Simulation summary

[ωB97X-D3(BJ)] gaseous SbF2Br, name: bromodifluoroantimony: Sb-F distance (center to ligand) = 1.895 Å, Sb-Br distance = 2.457 Å, Br-Sb-F angle = 96 degrees, F-Sb-F angle = 94 degrees
[ωB97X-D3(BJ)] gaseous SbF2⁺, singlet, cation of: antimony difluoride: Sb-F distance (center to ligand) = 1.838 Å, F-Sb-F angle = 96 degrees
[ωB97X-D3(BJ)] gaseous SbF2Cl⁺, doublet, cation of: chlorodifluoroantimony: Sb-F distance (center to ligand) = 1.843 Å, Sb-Cl distance = 2.243 Å, Cl-Sb-F angle = 108 degrees, F-Sb-F angle = 102 degrees
[PBE0-D3(BJ)] gaseous SbF2: Sb-F distance (centre to ligand) = 1.904 Å, intrinsic atomic orbital charge on the central Sb = 1.16 e, Bader charge on the central Sb = 1.43 e
[ωB97X-D3(BJ)] gaseous SbF4⁺, singlet, cation of: antimony tetrafluoride: Sb-F distance (center to ligand) = 1.812 Å, smallest F-Sb-F angle = 109 degrees, largest F-Sb-F angle = 110 degrees